DFT results

Compound	Space group	System	Method	Remark	Result	measured
ZrS<sub>2</sub>	Fm-3m	-	PBE	-	elastic tensor component C<sub>11</sub> 210.6 GPa; elastic tensor component C<sub>12</sub> 50.59 GPa; elastic tensor component C<sub>44</sub> -3.84 GPa	-
Si3GeO8	R-3	-	rigid-ion Morse (force field)	-	elastic tensor component C<sub>11</sub> 269.4 GPa; elastic tensor component C<sub>12</sub> 402.1 GPa; elastic tensor component C<sub>13</sub> 271.4 GPa; elastic tensor component C<sub>33</sub> 425.5 GPa; elastic tensor component C<sub>44</sub> -25.34 GPa	-
PdAg<sub>4</sub>Cd<sub>2</sub>In	R-3m	-	MACE-MPA-0 (machine-learned potential)	-	elastic tensor component C<sub>11</sub> 120.3 GPa; elastic tensor component C<sub>12</sub> 66.47 GPa; elastic tensor component C<sub>13</sub> 46.21 GPa; elastic tensor component C<sub>33</sub> 124.5 GPa; elastic tensor component C<sub>44</sub> 14.27 GPa	-
YIn<sub>2</sub>BN<sub>4</sub>	I4/mmm	-	MACE-MPA-0 (machine-learned potential)	-	elastic tensor component C<sub>11</sub> 137.1 GPa; elastic tensor component C<sub>12</sub> 79.27 GPa; elastic tensor component C<sub>13</sub> 132.6 GPa; elastic tensor component C<sub>33</sub> 482.0 GPa; elastic tensor component C<sub>44</sub> -20.92 GPa	-
Pd5SiSn	R3m	-	PET-MAD-S 1.6 (machine-learned potential)	-	elastic tensor component C<sub>11</sub> 157.6 GPa; elastic tensor component C<sub>12</sub> 165.7 GPa; elastic tensor component C<sub>13</sub> 115.6 GPa; elastic tensor component C<sub>33</sub> 109.8 GPa; elastic tensor component C<sub>44</sub> 30.91 GPa	-
fcc W	-	-	GFN1-xTB (tight binding)	doubtful: the cell is unstable against strain in DFT	elastic tensor component C<sub>11</sub> 282.9 GPa; elastic tensor component C<sub>12</sub> 286.1 GPa; elastic tensor component C<sub>44</sub> 75.37 GPa	-
AgCu<sub>2</sub>Sn	F-43m	-	PET-OMat-S (machine-learned potential)	-	elastic tensor component C<sub>11</sub> 81.92 GPa; elastic tensor component C<sub>12</sub> 100.6 GPa; elastic tensor component C<sub>44</sub> 22.18 GPa	-
Ag2CoAl	Fm-3m	-	MACE-MPA-0 (machine-learned potential)	-	elastic tensor component C<sub>11</sub> 117.5 GPa; elastic tensor component C<sub>12</sub> 124.4 GPa; elastic tensor component C<sub>44</sub> 85.23 GPa	-
LiZnSn<sub>2</sub>	P-3m1	-	MACE-MPA-0 (machine-learned potential)	-	elastic tensor component C<sub>11</sub> 40.35 GPa; elastic tensor component C<sub>12</sub> 51.94 GPa; elastic tensor component C<sub>13</sub> 19.95 GPa; elastic tensor component C<sub>33</sub> 44.83 GPa; elastic tensor component C<sub>44</sub> 20.28 GPa	-
MoAl2	Fm-3m	-	EAM (force field)	-	elastic tensor component C<sub>11</sub> 24.65 GPa; elastic tensor component C<sub>12</sub> 54.00 GPa; elastic tensor component C<sub>44</sub> -29.82 GPa	-
Li3TaTe4	Pm-3m	-	PET-OMat-S (machine-learned potential)	-	elastic tensor component C<sub>11</sub> 106.9 GPa; elastic tensor component C<sub>12</sub> 6.81 GPa; elastic tensor component C<sub>44</sub> -8.44 GPa	-
ReNi<sub>2</sub>Si	Fm-3m	-	SevenNet-l3i5 (machine-learned potential)	-	elastic tensor component C<sub>11</sub> 197.9 GPa; elastic tensor component C<sub>12</sub> 288.5 GPa; elastic tensor component C<sub>44</sub> -103.8 GPa	-
Ag	Im-3m	-	MACE-MPA-0 (machine-learned potential)	-	elastic tensor component C<sub>11</sub> 76.20 GPa; elastic tensor component C<sub>12</sub> 81.24 GPa; elastic tensor component C<sub>44</sub> 56.65 GPa	-
CaSc<sub>2</sub>Si<sub>2</sub>	P4mm	-	PET-OMAD-S+D3(BJ) (machine-learned potential)	-	elastic tensor component C<sub>11</sub> 81.13 GPa; elastic tensor component C<sub>12</sub> 3.54 GPa; elastic tensor component C<sub>13</sub> 35.36 GPa; elastic tensor component C<sub>33</sub> 43.05 GPa; elastic tensor component C<sub>44</sub> -3.38 GPa	-
GaBAl<sub>2</sub>N<sub>4</sub>	P3m1	-	SevenNet-0 (machine-learned potential)	-	elastic tensor component C<sub>11</sub> 197.1 GPa; elastic tensor component C<sub>12</sub> 282.1 GPa; elastic tensor component C<sub>13</sub> 115.3 GPa; elastic tensor component C<sub>33</sub> 452.8 GPa; elastic tensor component C<sub>44</sub> 75.79 GPa	-
WAs	P6<sub>3</sub>mc	-	PET-MAD-S 1.6 (machine-learned potential)	doubtful: the cell is unstable against strain in DFT	elastic tensor component C<sub>11</sub> 150.1 GPa; elastic tensor component C<sub>12</sub> 159.6 GPa; elastic tensor component C<sub>13</sub> 42.00 GPa; elastic tensor component C<sub>33</sub> 631.5 GPa; elastic tensor component C<sub>44</sub> 33.00 GPa	-
CeOS	F-43m	-	SevenNet-0 (machine-learned potential)	doubtful: the cell is unstable against strain in DFT	elastic tensor component C<sub>11</sub> 182.5 GPa; elastic tensor component C<sub>12</sub> 78.35 GPa; elastic tensor component C<sub>44</sub> -435.9 GPa	-
L21 VFe<sub>2</sub>Si	-	-	PET-OMat-S (machine-learned potential)	-	elastic tensor component C<sub>11</sub> 216.5 GPa; elastic tensor component C<sub>12</sub> 249.2 GPa; elastic tensor component C<sub>44</sub> 109.0 GPa	-
InBiGe<sub>2</sub>P<sub>4</sub>	I-4	-	PET-OMat-S (machine-learned potential)	-	elastic tensor component C<sub>11</sub> 90.76 GPa; elastic tensor component C<sub>12</sub> 61.10 GPa; elastic tensor component C<sub>13</sub> 38.24 GPa; elastic tensor component C<sub>33</sub> 25.10 GPa; elastic tensor component C<sub>44</sub> 9.33 GPa	-
CdZnO<sub>2</sub>	P-6m2	with the lattice vectors of MgZnO<sub>2</sub>	MACE-MPA-0 (machine-learned potential)	-	elastic tensor component C<sub>11</sub> 302.6 GPa; elastic tensor component C<sub>12</sub> 376.5 GPa; elastic tensor component C<sub>13</sub> 196.2 GPa; elastic tensor component C<sub>33</sub> 472.5 GPa; elastic tensor component C<sub>44</sub> 35.55 GPa	-
YZn<sub>3</sub>PAs<sub>2</sub>	P-6m2	-	PET-OMAD-S (machine-learned potential)	doubtful: the cell is unstable against strain in DFT	elastic tensor component C<sub>11</sub> 78.77 GPa; elastic tensor component C<sub>12</sub> 56.00 GPa; elastic tensor component C<sub>13</sub> 12.68 GPa; elastic tensor component C<sub>33</sub> 166.7 GPa; elastic tensor component C<sub>44</sub> -9.18 GPa	-
WTiC<sub>2</sub>	P3m1	-	PET-OMat-S (machine-learned potential)	-	elastic tensor component C<sub>11</sub> 294.1 GPa; elastic tensor component C<sub>12</sub> 320.5 GPa; elastic tensor component C<sub>13</sub> 92.88 GPa; elastic tensor component C<sub>33</sub> 171.1 GPa; elastic tensor component C<sub>44</sub> 76.03 GPa	-
AlCu	Pm-3m	on the lattice of TiCu	PET-OMAD-S (machine-learned potential)	-	elastic tensor component C<sub>11</sub> 68.76 GPa; elastic tensor component C<sub>12</sub> 85.87 GPa; elastic tensor component C<sub>44</sub> 37.98 GPa	-
NbAg7	Im-3m	-	PET-MAD-S 1.6 (machine-learned potential)	doubtful: the cell is unstable against strain in DFT	elastic tensor component C<sub>11</sub> 85.62 GPa; elastic tensor component C<sub>12</sub> 107.9 GPa; elastic tensor component C<sub>44</sub> 59.69 GPa	-
LaPt3B	Pm-3m	at 4 GPa	PET-OMat-S (machine-learned potential)	-	elastic tensor component C<sub>11</sub> 255.9 GPa; elastic tensor component C<sub>12</sub> 138.1 GPa; elastic tensor component C<sub>44</sub> -17.52 GPa	-
GaVGe<sub>2</sub>	P3m1	-	PET-OMat-S (machine-learned potential)	-	elastic tensor component C<sub>11</sub> 58.80 GPa; elastic tensor component C<sub>12</sub> 68.99 GPa; elastic tensor component C<sub>13</sub> 50.72 GPa; elastic tensor component C<sub>33</sub> 107.2 GPa; elastic tensor component C<sub>44</sub> 22.55 GPa	-
SbBN<sub>2</sub>	P3m1	-	PET-OMAD-S (machine-learned potential)	-	elastic tensor component C<sub>11</sub> 366.4 GPa; elastic tensor component C<sub>12</sub> 168.1 GPa; elastic tensor component C<sub>13</sub> 26.23 GPa; elastic tensor component C<sub>33</sub> 174.7 GPa; elastic tensor component C<sub>44</sub> -28.32 GPa	-
CoPb	Pm-3m	-	PET-OMat-S (machine-learned potential)	-	elastic tensor component C<sub>11</sub> 134.4 GPa; elastic tensor component C<sub>12</sub> 59.82 GPa; elastic tensor component C<sub>44</sub> -8.32 GPa	-
fcc Pt	-	-	GFN1-xTB (tight binding)	-	elastic tensor component C<sub>11</sub> 196.9 GPa; elastic tensor component C<sub>12</sub> 189.9 GPa; elastic tensor component C<sub>44</sub> -15.77 GPa	C11 346.7 GPa (fcc, 298 K), C12 251 GPa (fcc), C44 77 GPa (fcc)
Sc<sub>2</sub>O<sub>3</sub>	R-3m	-	PBEsol	doubtful: the cell is unstable against strain in DFT	elastic tensor component C<sub>11</sub> 69.38 GPa; elastic tensor component C<sub>12</sub> 14.64 GPa; elastic tensor component C<sub>13</sub> -7.76 GPa; elastic tensor component C<sub>33</sub> 14.32 GPa; elastic tensor component C<sub>44</sub> -7.40 GPa	-
Ti	Im-3m	-	PET-OMAD-S (machine-learned potential)	doubtful: the cell is unstable against strain in DFT	elastic tensor component C<sub>11</sub> 59.34 GPa; elastic tensor component C<sub>12</sub> 110.3 GPa; elastic tensor component C<sub>44</sub> 15.59 GPa	-
Ba<sub>6</sub>GeN<sub>2</sub>Te	P-6m2	-	MACE-MPA-0 (machine-learned potential)	-	elastic tensor component C<sub>11</sub> 33.60 GPa; elastic tensor component C<sub>12</sub> 14.85 GPa; elastic tensor component C<sub>13</sub> -0.28 GPa; elastic tensor component C<sub>33</sub> 43.06 GPa; elastic tensor component C<sub>44</sub> -29.30 GPa	-